Task: estimate the PET-OMat-S (machine-learned potential) result for CaGa$_{3}$Al$_{4}$ (P4/mmm).
Answer: C44 27.85 GPa, Poisson's ratio (Voigt–Reuss–Hill average) 0.364, v$_{L}$ (polycrystal) 4.731 km s⁻¹, transverse sound velocity v$_{t}$ of the polycrystalline aggregate 2.190 km s⁻¹ and Θ$_{D}$ (elastic) 269.7 K

Task: estimate the Stillinger-Weber (force field) result for Hg4CdS5 (R3m).
Answer: C44 24.38 GPa, Poisson's ratio (Voigt–Reuss–Hill average) 0.321, v$_{L}$ (polycrystal) 3.808 km s⁻¹, transverse sound velocity v$_{t}$ of the polycrystalline aggregate 1.954 km s⁻¹ and Θ$_{D}$ (elastic) 222.6 K

Task: estimate the PET-OMAD-S (machine-learned potential) result for CuGa$_{3}$P$_{2}$Se$_{2}$ (P$\bar{4}$m2).
Answer: C44 48.10 GPa, Poisson's ratio (Voigt–Reuss–Hill average) 0.289, v$_{L}$ (polycrystal) 4.963 km s⁻¹, transverse sound velocity v$_{t}$ of the polycrystalline aggregate 2.703 km s⁻¹ and Θ$_{D}$ (elastic) 326.6 K

Task: estimate the MACE-MPA-0 (machine-learned potential) result for LiIn$_{3}$P$_{2}$Se$_{2}$ (P$\bar{4}$m2).
Answer: C44 24.63 GPa, Poisson's ratio (Voigt–Reuss–Hill average) 0.296, v$_{L}$ (polycrystal) 3.900 km s⁻¹, transverse sound velocity v$_{t}$ of the polycrystalline aggregate 2.101 km s⁻¹ and Θ$_{D}$ (elastic) 233.4 K

Task: estimate the PET-MAD-S 1.6 (machine-learned potential) result for Ti$_{3}$TaIn$_{2}$C$_{2}$ (P3m1).
Answer: C44 84.32 GPa, Poisson's ratio (Voigt–Reuss–Hill average) 0.218, v$_{L}$ (polycrystal) 5.485 km s⁻¹, transverse sound velocity v$_{t}$ of the polycrystalline aggregate 3.295 km s⁻¹ and Θ$_{D}$ (elastic) 439.2 K

Q: What does PET-OMAD-S (machine-learned potential) give for CsLuSSe (R3m)?
A: The C44 is 23.31 GPa, the Poisson's ratio (Voigt–Reuss–Hill average) is 0.281, the v$_{L}$ (polycrystal) is 3.355 km s⁻¹, the transverse sound velocity v$_{t}$ of the polycrystalline aggregate is 1.852 km s⁻¹ and the Θ$_{D}$ (elastic) is 201.3 K.

Task: estimate the PET-OMAD-S (machine-learned potential) result for ordered Sr$_{0.5}$Ca$_{0.5}$Te (R$\bar{3}$m).
Answer: C44 30.79 GPa, Poisson's ratio (Voigt–Reuss–Hill average) 0.242, v$_{L}$ (polycrystal) 3.789 km s⁻¹, transverse sound velocity v$_{t}$ of the polycrystalline aggregate 2.211 km s⁻¹ and Θ$_{D}$ (elastic) 226.3 K

Task: estimate the LDA result for Zn2Si (Fm-3m).
Answer: C44 29.66 GPa, Poisson's ratio (Voigt–Reuss–Hill average) 0.380, v$_{L}$ (polycrystal) 4.672 km s⁻¹, transverse sound velocity v$_{t}$ of the polycrystalline aggregate 2.053 km s⁻¹ and Θ$_{D}$ (elastic) 274.1 K

Task: estimate the PET-MAD-S 1.6 (machine-learned potential) result for ZrTa2CN2 (I4mm).
Answer: C44 94.48 GPa, Poisson's ratio (Voigt–Reuss–Hill average) 0.276, v$_{L}$ (polycrystal) 5.892 km s⁻¹, transverse sound velocity v$_{t}$ of the polycrystalline aggregate 3.279 km s⁻¹ and Θ$_{D}$ (elastic) 482.8 K

Task: estimate the PET-OMAD-S (machine-learned potential) result for V2NP (P63/mmc).
Answer: C44 167.4 GPa, Poisson's ratio (Voigt–Reuss–Hill average) 0.280, v$_{L}$ (polycrystal) 8.138 km s⁻¹, transverse sound velocity v$_{t}$ of the polycrystalline aggregate 4.500 km s⁻¹ and Θ$_{D}$ (elastic) 678.5 K

Q: What does PET-OMAD-S (machine-learned potential) give for Cd$_{2}$Zn$_{5}$S$_{4}$Se$_{3}$ (R3m)?
A: The C44 is 21.56 GPa, the Poisson's ratio (Voigt–Reuss–Hill average) is 0.326, the v$_{L}$ (polycrystal) is 4.450 km s⁻¹, the transverse sound velocity v$_{t}$ of the polycrystalline aggregate is 2.261 km s⁻¹ and the Θ$_{D}$ (elastic) is 269.1 K.

Q: What does PET-OMat-S (machine-learned potential) give for Zr$_{2}$MnFeRu$_{4}$ (I4/mmm)?
A: The C44 is 95.19 GPa, the Poisson's ratio (Voigt–Reuss–Hill average) is 0.307, the v$_{L}$ (polycrystal) is 5.709 km s⁻¹, the transverse sound velocity v$_{t}$ of the polycrystalline aggregate is 3.014 km s⁻¹ and the Θ$_{D}$ (elastic) is 402.6 K.

Task: estimate the PET-MAD-S 1.6 (machine-learned potential) result for Ba2RhCu2 (R-3m).
Answer: C44 2.83 GPa and Poisson's ratio (Voigt–Reuss–Hill average) 0.356

Q: What does HSE06 give for Mn2FeIn (F-43m) (remark: not the ground state)?
A: The C44 is 81.15 GPa, the largest on-site spin moment is 4.418 Bohr magnetons and the Poisson's ratio (Voigt–Reuss–Hill average) is 0.297.

Task: estimate the PET-MAD-S 1.6 (machine-learned potential) result for ScZn$_{2}$Ge (P4/mmm).
Answer: C44 44.32 GPa, Poisson's ratio (Voigt–Reuss–Hill average) 0.286, v$_{L}$ (polycrystal) 4.806 km s⁻¹, transverse sound velocity v$_{t}$ of the polycrystalline aggregate 2.630 km s⁻¹ and Θ$_{D}$ (elastic) 343.5 K

Task: estimate the LDA result for half-Heusler TiIrAs.
Answer: C44 83.74 GPa, Poisson's ratio (Voigt–Reuss–Hill average) 0.346, v$_{L}$ (polycrystal) 5.215 km s⁻¹, transverse sound velocity v$_{t}$ of the polycrystalline aggregate 2.532 km s⁻¹ and Θ$_{D}$ (elastic) 332.6 K

Q: What does HSE06 give for MnRhTe (F$\bar{4}$3m)?
A: The C44 is 34.91 GPa, the largest on-site spin moment is 4.375 Bohr magnetons, the Poisson's ratio (Voigt–Reuss–Hill average) is 0.376, the v$_{L}$ (polycrystal) is 4.366 km s⁻¹, the transverse sound velocity v$_{t}$ of the polycrystalline aggregate is 1.945 km s⁻¹ and the Θ$_{D}$ (elastic) is 243.3 K.

Task: estimate the SevenNet-l3i5 (machine-learned potential) result for NbZn$_{2}$Si (P4/mmm) (remark: doubtful: it relaxed to a cell whose proportions differ from the given one's by over 8%).
Answer: C44 41.71 GPa, Poisson's ratio (Voigt–Reuss–Hill average) 0.353, v$_{L}$ (polycrystal) 5.502 km s⁻¹, transverse sound velocity v$_{t}$ of the polycrystalline aggregate 2.620 km s⁻¹ and Θ$_{D}$ (elastic) 353.8 K

Q: What does PET-MAD-S 1.6 (machine-learned potential) give for Cd4HgS4Te (I-4m2)?
A: The C44 is 21.77 GPa, the Poisson's ratio (Voigt–Reuss–Hill average) is 0.369, the v$_{L}$ (polycrystal) is 3.655 km s⁻¹, the transverse sound velocity v$_{t}$ of the polycrystalline aggregate is 1.665 km s⁻¹ and the Θ$_{D}$ (elastic) is 185.6 K.

Task: estimate the rigid-ion Morse (force field) result for SnGe2O6 (P-31m).
Answer: C44 136.3 GPa, Poisson's ratio (Voigt–Reuss–Hill average) 0.259, v$_{L}$ (polycrystal) 8.057 km s⁻¹, transverse sound velocity v$_{t}$ of the polycrystalline aggregate 4.595 km s⁻¹ and Θ$_{D}$ (elastic) 699.6 K

Q: What does LDA give for Ca$_{2}$NiPd (Fm$\bar{3}$m)?
A: The C44 is 31.85 GPa, the Poisson's ratio (Voigt–Reuss–Hill average) is 0.358, the v$_{L}$ (polycrystal) is 4.248 km s⁻¹, the transverse sound velocity v$_{t}$ of the polycrystalline aggregate is 1.999 km s⁻¹ and the Θ$_{D}$ (elastic) is 250.4 K.

Task: estimate the PET-OMAD-S (machine-learned potential) result for Y2AuCuGe2 (P3m1).
Answer: C44 66.30 GPa, Poisson's ratio (Voigt–Reuss–Hill average) 0.272, v$_{L}$ (polycrystal) 4.471 km s⁻¹, transverse sound velocity v$_{t}$ of the polycrystalline aggregate 2.503 km s⁻¹ and Θ$_{D}$ (elastic) 309.2 K

Q: What does PET-OMAD-S (machine-learned potential) give for Pd3Al (I4/mmm)?
A: The C44 is 84.57 GPa and the Poisson's ratio (Voigt–Reuss–Hill average) is 0.382.

Task: estimate the PET-OMat-S (machine-learned potential) result for BaPt$_{3}$Si$_{2}$ (P6/mmm).
Answer: C44 38.69 GPa and Poisson's ratio (Voigt–Reuss–Hill average) 0.389